Sr2Zn3Ga4Si (space group P-4m2), biaxially strained by +0.8% in the (001) plane by DFT (PBEsol) -> mean biaxial stress (tension positive) 0.716 GPa
Pd3Ag2 (space group P4/mmm), +2% biaxial strain in the (001) plane by HSEsol -> mean biaxial stress (tension positive) 2.352 GPa